Crystal; Symmetry; Case; Functional; CBM effective mass [m_e]
RbKH4N2; Pm; +1.5% uniaxial strain along [100]; LDA; 0.39
anatase HfO2; I41/amd; +0.5% biaxial strain in the (001) plane; PBEsol; 0.58
GaAl2Sb3; Imm2; +2% uniaxial strain along [010]; r2SCAN; 0.17
Na3LiS4; P-3m1; -2.4% biaxial strain in the (0001) plane; LDA; 0.48